Simulation summary

4H-SiC, complex formed by a Si-on-C antisite defect and interstitial O, 4H polytype, charge -1, spin 1/2, on the hexagonal site of C, about Cs symmetry, nucleus: O with 4 Si at 1.82 to 1.90 Å, part of the defect, 1.82 Å from the atom with the most spin
functional: r²SCAN on HSE06 geometries
remark: this charge is never the stable one
¹⁷O CQ: -5.02 MHz
site spin magnetisation (Voronoi-cell integration): 0.141 electrons

ordered Hf0.5Zr0.5O2 (space group Pc, monoclinic), complex formed by a F substitutional on O and a Ti substitutional on Hf, polar orthorhombic phase, Hf and Zr in alternate (001) planes, charge 0, spin 1/2, on the O site with 2 Hf and 1 Zr at a mean 2.11 Å, about C1 symmetry, nucleus: O with 1 Ti at 2.10 Å, 1 Hf at 2.11 Å and 2 Zr at 2.14 to 2.24 Å, 2.1 Å from the atom with the most spin
functional: r²SCAN on HSE06 geometries
¹⁷O CQ: -0.64 MHz
site spin magnetisation (Voronoi-cell integration): 0.023 electrons

monoclinic ZrO2 (space group P21/c, monoclinic), Li substitutional on Zr, charge -2, spin 1/2, about C1 symmetry, nucleus: O with 3 Zr at 2.05 to 2.20 Å, 2.72 Å from the atom with the most spin
functional: HSE06
remark: this charge is never the stable one; the sign means little, as η is near 1
¹⁷O CQ: -1.12 MHz
electric field gradient asymmetry parameter: 0.96

zircon-type HfSiO4, complex formed by a P substitutional on Si and the Hf vacancy, charge 0, spin 1/2, about C1 symmetry, nucleus: O with 1 Si at 1.70 Å and 1 Hf at 2.36 Å, with the most spin
functional: r²SCAN on HSE06 geometries
remark: this charge is never the stable one
¹⁷O CQ: -13.4 MHz
site spin magnetisation (Voronoi-cell integration): 0.808 electrons